Calculated properties

We ran r2SCAN on Ca3SbBr3 (Pm-3m, no. 221) and found that its average electronic part of the relative permittivity is 4.562, its isotropically averaged refractive index n(λ → ∞) is 2.136 and its birefringence (n_e − n_o) is 0.000.

When KRbNa2ZrS3Se (Cm) is calculated with r2SCAN (remark: doubtful: the cells may differ in a second way, such as a distortion that only some of them made, so their differences needn't come from the stated change), the average electronic part of the relative permittivity is 2.877.

When K2MgTiTe4 (I-42m) is calculated with PBEsol (remark: doubtful), the average electronic part of the relative permittivity is 7.374 and the isotropically averaged refractive index n(λ → ∞) is 2.716.

When Mg2CdZn3Se6 (P3m1) (on the lattice of Mg2CdZn3S6) is calculated with r2SCAN, the average electronic part of the relative permittivity is 5.574, the isotropically averaged refractive index n(λ → ∞) is 2.361 and the birefringence (n_e − n_o) is 0.005.

When Li3Cl2At (Imm2, no. 44) is calculated with r2SCAN+D3(BJ), the average electronic part of the relative permittivity is 2.904 and the isotropically averaged refractive index n(λ → ∞) is 1.704.

When BaCd2O3 (P-3m1) is calculated with HLE16, the average electronic part of the relative permittivity is 4.372 and the isotropically averaged refractive index n(λ → ∞) is 2.091.

When Zn3BiI3 (Pm, no. 6) (cell parameters taken from Zn3SbI3) is calculated with r2SCAN (remark: doubtful), the average electronic part of the relative permittivity is 6.529 and the isotropically averaged refractive index n(λ → ∞) is 2.555.

As measured, BaCl2 (monoclinic) has a refractive index of 1.7361 (anisotropic crystal). When BaCl2 (P-62m) is calculated with r2SCAN+D3(BJ)-ATM, the average electronic part of the relative permittivity is 3.107, the isotropically averaged refractive index n(λ → ∞) is 1.763 and the birefringence (n_e − n_o) is -0.022.

We ran PBEsol on KRbRuS2Cl4 (I-4m2, no. 119) (remark: doubtful) and found that its average electronic part of the relative permittivity is 8.910 and its isotropically averaged refractive index n(λ → ∞) is 2.985.

As measured, KBO2 (hexagonal, R-3c) has a refractive index of 1.45 (at 589 nm, along c). When potassium metaborate (KBO2) (I-42d, no. 122) is calculated with r2SCAN, the average electronic part of the relative permittivity is 2.927, the isotropically averaged refractive index n(λ → ∞) is 1.711 and the birefringence (n_e − n_o) is -0.005.

We ran PBEsol on LaRhTe (F-43m, no. 216) (remark: doubtful) and found that its average electronic part of the relative permittivity is 16.89, its isotropic average of the lattice thermal conductivity tensor at 300 K is 1.573 W/(m·K), its average lattice thermal conductivity of the isotopically pure crystal at 300 K is 1.580 W/(m·K) and its isotropically averaged refractive index n(λ → ∞) is 4.110.

We ran r2SCAN+D3(BJ)-ATM on ordered Sc1.5Al1.5NO3 (C2/m, no. 12) and found that its average electronic part of the relative permittivity is 4.318 and its isotropically averaged refractive index n(λ → ∞) is 2.078.

When Sc2TaNbO8 (P-1) is calculated with PBEsol, the average electronic part of the relative permittivity is 5.615 and the isotropically averaged refractive index n(λ → ∞) is 2.369.

We ran PBEsol on ThTlInF6 (P-6, no. 174) and found that its average electronic part of the relative permittivity is 3.541 and its isotropically averaged refractive index n(λ → ∞) is 1.882.

When sodium metathioantimonite (NaSbS2) (R3m, no. 160) is calculated with PBEsol (remark: doubtful), the average electronic part of the relative permittivity is 9.806 and the isotropically averaged refractive index n(λ → ∞) is 3.131.

We ran r2SCAN on SnPbCl4 (P-1) and found that its average electronic part of the relative permittivity is 4.024 and its isotropically averaged refractive index n(λ → ∞) is 2.006.